Simulation summary

hydroxylated α-cristobalite SiO2(101) (single silanols, 4.9 OH/nm²), C atom (in a molecule with no bond to the surface; bonded to 2 H, N and C; one of 4 alike) of intact adsorbed Hf(NEtMe)4, coverage 0.61 per nm²
functional: PBEsol ΔSCF on r2SCAN+rVV10 geometries
remark: its lab check passed, but had no case like this; at best metastable, as a reacted form is lower
C 1s BE (vs. E_vac of the adsorbate-free surface, one-point calibration to experiment): 290.90 eV